MnSe (manganese monoselenide) (I-4m2), Cu atom occupying a Mn lattice site (CuMn), 1 in 16 by PBEsol => energy of substitution 0.55 eV